Within r2SCAN+rVV10, the band of the C-H stretch of CH3 bonded to N (the highest in wavenumber of 3 such; one mode per cell) at the reacting site after the step O-H* + Hf(NMe2)4 → O-Hf(NMe2)3* + HNMe2 on AlN(10-10), with one OH on each top Al and one H on each top N (0.9 nm² cell) (remark: the product may have lower forms) is found to have a mean length of the stretching bonds of 1.094 Å.
An In atom (neighbours O at 2.11, 2.12, 2.13, 2.17 and 2.23 Å; nearest metal In at 3.15 Å; 3.25 Å from the defect) at interstitial H (charge +1; as a hydroxyl; nearest metals Zn at 2.3 Å, Zn at 2.4 Å, In at 2.7 Å, Zn at 2.9 Å and Zn at 3.2 Å) in amorphous oxide of In and Zn in the atomic ratio 1:3 was studied in HSE06 ΔSCF on r2SCAN geometries (remark: not checked against measurements; a learned potential made the glass; includes a lasting rearrangement of the glass; without the cell's charged background, about 0.2 eV higher per unit of positive charge), where its core-level In 3d binding-energy shift (relative to its element's mean in the defect-free film) equals 0.03 eV.
Within r2SCAN+rVV10, (Sr, Ti)-codoped w-GaN with Sr on 4.17% and Ti on 4.17% of cation sites (σ = 0, Ga44Sr2Ti2N48 SQS (one configuration), lowest path found for P reversal of 48 f.u., no constraint on the path) is found to have a volume per cation site (at the transition state) of 23.84 Å³, a c/a ratio (at the transition state) of 1.640 and a computed band gap (at the transition state) of 1.83 eV.
Titanium on the silicon site (Ti(Si)) in orthorhombic zirconium disilicide (ZrSi2) [Cmcm, No. 63] (energetically preferred site among the inequivalent ones) was studied in PBEsol on r2SCAN geometries (remark: not checked against measurements), where its solution energy (against bulk Ti and bulk Si) equals 0.78 eV.
An O atom (neighbours Ga at 1.84 Å (which has 4 O), Ga at 1.86 Å (4 O), In at 2.24 Å (5 O); 2.74 Å from the defect) at an O vacancy holding one H (charge +1; as H on metal; the missing O was bonded to 2 In and 1 Ga; nearest metals In at 1.9 Å, In at 2.1 Å, Ga at 2.8 Å, Zn at 3.3 Å and Ga at 3.4 Å) in amorphous In-Ga-Zn oxide (In:Ga:Zn = 1:3:2) was studied in HSE06 ΔSCF on r2SCAN geometries (remark: not checked against measurements; a learned potential made the glass; without the cell's charged background, about 0.2 eV higher per unit of positive charge), where its core-level O 1s binding-energy shift (relative to its element's mean in the defect-free film) equals 0.44 eV.
Within r2SCAN, a Ga atom (with a share of the trapped electrons; neighbours O at 1.90, 1.91 and 1.96 Å; nearest metal Zn at 2.47 Å; 1.47 Å from the defect) at an O vacancy holding one H (charge -1; as H on metal; the missing O was bonded to 1 In, 1 Ga and 1 Zn; nearest metals Ga at 1.5 Å, Zn at 1.7 Å, In at 2.3 Å, Zn at 3.0 Å and Zn at 3.3 Å) in amorphous InGaZnO4 of low density (5.24 g/cm³) (remark: not checked against measurements; a learned potential made the glass; it may ionize in a larger cell; metals trap two of the electrons, and in HSE06 such forms are almost never as stable as charge +1; without the cell's charged background, about 0.2 eV higher per unit of positive charge; with the core hole its sign may differ) is found to have an initial-state Ga 1s binding-energy shift (relative to its element's mean in the defect-free film) of -0.08 eV and an initial-state Ga 1s binding-energy shift (relative to the same atom without the defect) of -0.17 eV.
A surface Si atom (bonded to 3 N, and to F of the adsorbate; 0.2 Å below the adsorbate-free surface's top heavy atom) beside reacted CF4 (split into CF2 (on N) and 2 × F (on Si)) on bare β-Si3N4(0001) (coverage 0.67 per nm²) was studied in r2SCAN+rVV10 (remark: the surface is metastable, as it has a lower form; other products may be lower), where its shortest bond length Si-N equals 1.63 Å, its longest bond length Si-N equals 1.82 Å and its bond length Si-F (to the adsorbate) equals 1.58 Å.
Within r2SCAN ΔSCF, a Ga atom (neighbours O at 1.91, 1.92, 1.99, 2.00 and 2.02 Å; nearest metal In at 3.01 Å) in amorphous indium gallium zinc oxide with an atomic ratio of In:Ga:Zn = 10:1:1 (quenched, defect-free, sample ID 6) (remark: not checked against measurements; a learned potential made the glass) is found to have a core-level Ga 2p binding-energy shift (relative to its element's mean in the defect-free film) of -0.01 eV.
Within r2SCAN, the carbon-germanium pair (C(Al)–Ge(Al)) in corundum (alumina) (charge 0, C3 symmetry, atom: the defect's C, with 3 O and 1 Al as neighbours) is found to have a single-atom (Einstein) wavenumber (stiffest axis, with all other atoms held) of 878 cm-1, a single-atom (Einstein) wavenumber (middle axis, with all other atoms held) of 717 cm-1 and a single-atom (Einstein) wavenumber (softest axis, with all other atoms held) of 714 cm-1.
the Bi_n cluster (n = 4) adsorbed on a 1T-phase SnS2 monolayer (putative global minimum, unreacted with the surface) was studied in PBEsol (remark: the same calculation in r2SCAN+rVV10 missed its lab check; the intact adatom is only metastable), where its binding energy per atom against isolated adatoms (positive if bound) equals 1.09 eV and its energy to detach one atom as an isolated adatom equals 1.69 eV.
The vacancy-hydrogen pair (Vac(S)–H(i)) in zinc-blende ZnS [F-43m, No. 216] (in the q = -1 charge state) was studied in r2SCAN (remark: such values missed their lab check, which had only other elements), where its initial-state Zn 2p binding-energy shift from the perfect crystal (mean over 2 atoms 3.9 Å from the defect's centre) equals -0.30 eV and its initial-state S 2p binding-energy shift from the perfect crystal (mean over 4 atoms 4.3 Å from the defect's centre) equals -0.60 eV.
Within r2SCAN + a Boltzmann size-effect model, orthorhombic MoCo2B4 [Immm, No. 71] ((011)-oriented single crystal, current in the (011) plane at 90° to [100], completely diffuse boundary scattering at the surfaces) (remark: not checked against measurements; its bulk resistivity comes from a calculation that missed its lab check) is found to have a thin-film resistivity at 295 K (5 nm thick) of 37.2 μΩ cm, a thin-film resistivity at 295 K (10 nm thick) of 26.7 μΩ cm and a thin-film resistivity at 295 K (20 nm thick) of 20.9 μΩ cm.
Within r2SCAN, an O atom (bonded to 1 In and 2 Ga; to 2 In and 2 Ga without the defect; 2.98 Å from the defect) at interstitial H (charge -1; as a hydroxyl; nearest metals In at 2.8 Å, In at 2.9 Å, Ga at 2.9 Å, In at 3.0 Å and In at 3.1 Å) in amorphous In-Ga oxide (In:Ga = 2:1) (remark: not checked against measurements; a learned potential made the glass; metals trap two of the electrons, and in HSE06 such forms are almost never as stable as charge +1; includes a lasting rearrangement of the glass; without the cell's charged background, about 0.2 eV higher per unit of positive charge; with the core hole its sign may differ) is found to have an initial-state O 1s binding-energy shift (relative to its element's mean in the defect-free film) of -0.25 eV and an initial-state O 1s binding-energy shift (relative to the same atom without the defect) of -0.52 eV.
Within ωB97M-V//r2SCAN+rVV10, the reaction ZrI3* + F* → Zr vacancy + ZrFI3(g) at a top Zr atom (originally bonded to 6 F; already out on the surface, 6.4 Å from its lattice site) on fluorinated (-111) surface of monoclinic ZrO2 with 18.0 F atoms per nm² (surface: rebuilt, cell area: 1.33 nm²) (remark: not checked against measurements; the surface has many rebuilt forms, and lower ones may exist; the surface is metastable, as it has a lower form) is found to have a desorption energy of the etch product of 2.43 eV.
Within r2SCAN+rVV10, In0.5Ga0.5As(110) + 5.5 Cl/nm² (adsorbed on the bare surface) (1.46 nm^2 surface supercell) (remark: a rebuilt layer, which a real surface needn't reach; the alloy is an ordered stand-in) is found to have a mean Bader charge before the modification (lifted surface In bonded to 2 Cl of the added atoms) of 0.74 e, a mean Bader charge after the modification (lifted surface In bonded to 2 Cl of the added atoms) of 1.17 e, a mean length of the intact back bonds to As before the modification (lifted surface In bonded to 2 Cl of the added atoms) of 2.603 Å and a mean length of the intact back bonds to As after the modification (lifted surface In bonded to 2 Cl of the added atoms) of 2.679 Å.
Ge on Ga's site at the Ga core of the 30° Shockley partial in GaAs [F-43m] (Burgers vector 1/6⟨112⟩, line along ⟨110⟩, glide plane (111), core structure: glide set, with its core atoms paired along the line, one defect per 16.0 Å of line) was studied in r2SCAN (remark: this method missed its lab check in Si; includes the potential of a charged line, which depends on the cell), where its binding energy to the dislocation (positive if they attract, Fermi level 0.18 eV above the valence band) equals 0.76 eV and its binding energy to the dislocation (positive if they attract, Fermi level 0.88 eV above the valence band) equals 0.76 eV.
Within LC-ωPBE-D3(BJ)/SMD//B3LYP-D4, the aqueous cleavage of the Si-O bond of Si(OH)3-OC(O)CH3 (a cluster model of deposited SiO2) by H3PO4 (3 further explicit waters, etchant at 1 mol/L, associative path) (remark: this method missed its lab check; in ωB97M-V/SMD it lies below a neighboring minimum, so is no barrier from that side) is found to have a Gibbs energy of the second transition state relative to the separated reactants (Si-O breaks and 2 H transfers, 25 °C) of 19.8 kJ/mol.
K on W's site in amorphous W39Si23N38 (mean over sites) was studied in PBEsol on r2SCAN geometries (remark: not checked against measurements; a learned potential made the glass), where its substitution energy (against bulk K and bulk W) equals 2.61 eV.
Within r2SCAN + harmonic transition-state theory, interstitial fluorine diffusion in orthorhombic iridium monosilicide (IrSi) [Pnma, No. 62] (F on the Si site with that atom kicked out in the ground state, along the fastest diffusion direction, [010], HF and H2 at 1 bar each, assuming a dilute solution and no compound formation) (remark: not checked against measurements; the barrier along one axis is at rougher settings; one hop wasn't confirmed by a DFT saddle, so a barrier may be higher) is found to have a log10 of the permeability in atoms/(m s) (100 °C) of -33.6, a log10 of the permeability in atoms/(m s) (400 °C) of -11.2 and a log10 of the permeability in atoms/(m s) (800 °C) of -0.6.
Vacancy-mediated iridium diffusion in hexagonal tantalum disilicide (TaSi2) [P6_222, No. 180] (Si-site substitutional–vacancy pair, vacancy also on the Si site) was studied in r2SCAN (remark: this method missed its lab check), where its activation energy of diffusion at a fixed vacancy concentration equals 0.62 eV.
The reaction O-H* + Zr(NEtMe)4 → O-Zr(NEtMe)3* + HNEtMe (first ligand exchange) on hydroxylated hexagonal La2O3(0001) at a coverage of 10.0 OH per nm² (periodic surface cell, 1.20 nm²) was studied in rev-vdW-DF2//r2SCAN+rVV10 (remark: r2SCAN+rVV10 missed its lab check on barriers; crowded by its periodic images; includes a rearrangement after desorption), where its overall barrier (largest rise from any state to a later one, desorption included) equals 0.19 eV.
Within r2SCAN-D4//ωB97X-D3(BJ), gaseous SbCl3(NHMe2) (name: trichloro(dimethylamine)antimony) (remark: not checked against measurements) is found to have a vertical ionization energy of 8.89 eV, an adiabatic ionization energy (the cation is in loosely held pieces) of 7.92 eV, a vertical electron affinity of 0.18 eV, an adiabatic electron affinity of 1.66 eV and an anion vertical detachment energy of 3.24 eV.
Within r2SCAN on HSE06 geometries, F on O's site next to Si on Hf's site in HfSiO4 [I41/amd] (charge 0, spin 1/2, about C1 symmetry, nucleus: O with 1 Si at 1.61 Å and 1 Hf at 2.04 Å, 2.49 Å from the atom with the most spin) is found to have a quadrupole coupling eQVzz/h of ¹⁷O of -3.05 MHz and a net spin on the atom (in its Voronoi cell) of 0.041 electrons.
Within DD-RSH-CAM, potassium on the aluminum site (K(Al)) in cubic Ga3AlP4 [P-43m, No. 215] (ordered alloy) is found to have a highest stable charge of 1 e and a lowest stable charge of -2 e.
the gas-phase abstraction Mo((CH3)3CN)2Cl2 + SiCl3 → Mo((CH3)3CN)2Cl + SiCl4 was studied in PBE0-D3(BJ)//ωB97X-D3(BJ) (remark: the same calculation in ωB97M-V missed its lab check on activation energies), where its activation enthalpy at 298 K (from separated reactants, doublet path) equals -7.1 kJ/mol.
N substituting for O at the (011) twin boundary in monoclinic HfO2 (charge -1, one solute atom per 1.13 nm²) was studied in DD-PBE0 (remark: not checked against measurements; no finite-size charge correction; the two grains differ in potential), where its segregation energy from a substitutional site in bulk HfO2 (negative if bound) (most stable site) equals -0.55 eV.
Within G0W0@ωB97X-D3(BJ)//ωB97X-D3(BJ), gaseous Ge(hmds)2 (name: bis(bis(trimethylsilyl)amido)germanium) is found to have a binding energy of occupied level 7 (counted from the highest, with levels of like energy grouped) of 11.4 eV, a binding energy of occupied level 8 (counted from the highest, with levels of like energy grouped) of 11.8 eV, a binding energy of occupied level 9 (counted from the highest, with levels of like energy grouped) of 12.2 eV, a binding energy of occupied level 10 (counted from the highest, with levels of like energy grouped) of 13.3 eV, a binding energy of occupied level 11 (counted from the highest, with levels of like energy grouped) of 13.6 eV and a binding energy of occupied level 12 (counted from the highest, with levels of like energy grouped) of 14.0 eV.
Within r2SCAN+rVV10, the band of the antisymmetric deformation of SiH3 bonded to C (2 modes per cell) at the reacting site after the step Si2H6(g) → SiH3* + SiH3* (at the two atoms of one dimer (bare Si and bare C)) on otherwise H-covered Si(001)-2×1 (2.4 nm² cell) (remark: not checked against measurements; the product may have lower forms) is found to have an infrared intensity (per cell, field normal to the surface) of 13 km/mol.
the reaction Rh(CH2CHCHCH2)(Cp)* → Rh(CH2CHCHCH)(Cp)* + H* on Rh(111) precovered with 7.6 CO per nm² (cell cross-section 1.57 nm^2) was studied in harmonic transition-state theory on rev-vdW-DF2 (remark: this method missed its lab check on clean surfaces' barriers; an adsorbate's ring lies on the surface, and has nearly left its metal; only an estimate, as no saddle converged; may be too fast, as any rise to the separated fragments isn't counted), where its log10 of the forward rate constant in s⁻¹ (200 °C) equals 4.7, its log10 of the forward rate constant in s⁻¹ (300 °C) equals 6.2 and its log10 of the forward rate constant in s⁻¹ (400 °C) equals 7.3.
Within r2SCAN, an excess carbon atom in a-W36Si14N50 (avg. over cells, w/o ZPE) (remark: not checked against measurements; a cell of the glass isn't fully settled; the settled glass's own saddles weren't calculated, which makes the barrier unsure; a most stable site has a host atom moved to another place, and a lower one may have been missed; the glass itself settled at a site, which makes this unsure; the glass itself settled at a saddle, which makes this unsure; leaves out a cell with no converged saddle; for H in metallic glasses such barriers are mostly above the measured ones; a learned potential made the glass) is found to have an activation energy of diffusion of 3.59 eV.
Within optB86b-vdW on r2SCAN geometries, tungsten on the silicon site (W(Si)) in orthorhombic titanium disilicide (TiSi2) [Cmcm, No. 63] (energetically preferred site among the inequivalent ones) (remark: not checked against measurements) is found to have a solution energy (against bulk W and bulk Si) of 1.80 eV.
Within rev-vdW-DF2, the reaction Al(CH3)2Cl* → Al(CH3)Cl* + CH3* on Al-terminated γ-TiAl(110) precovered with 17.5 F per nm² (cell cross-section 1.37 nm^2) (remark: this method missed its lab check on clean surfaces' barriers; the layer has a lower arrangement that the search missed; the barrier may be too high, as the path starts above the reactants' lowest state; the surface itself rearranges; the search may have missed a lower arrangement of the layer; may include a further rebuilding of the surface; any barrier to entering the layer is left out; DFT didn't follow the whole path) is found to have an energy of the transition state relative to the gas-phase reactant of -0.11 eV.